First-principles data

Al₂Ir [No. 123] / DFT-r2SCAN / density of states N(E) averaged over approximately EF ± 0.4 eV: 0.284 states/eV per atom